Computed values

Crystal	Space group	Case	Method	Remark	Result
the reactant complex of the gas-phase protolysis Hf(OH)2F2 + H2O → Hf(OH)3F + HF	-	singlet	ωB97X-D3(BJ)	-	distance between the Hf and F atoms whose bond is broken in the reaction 1.95 angstrom; Mayer bond order of the reaction's scissile Hf–F bond 0.89; distance between the H and O atoms whose bond is broken in the reaction 0.97 angstrom; Mayer bond order of the reaction's scissile H–O bond 0.96; Hf-O bond distance (bond that forms during the reaction) 2.38 angstrom; Mayer bond order of the new Hf–O bond made by the reaction 0.31
monoclinic ZrO2	P21/c	Ta on Zr's site next to Y on Zr's site, in its lowest form at each charge	r²SCAN	not checked against measurements	lowest principal value of the force dipole tensor at defect charge q = 0 (positive when it dilates the crystal) 0.2 eV; intermediate principal elastic dipole component, charge 0 (sign convention: positive = expansive) 2.3 eV; P_1 in the 0 charge state (elastic dipole principal values ordered P_1 ≥ P_2 ≥ P_3, positive for dilatation of the crystal) 5.1 eV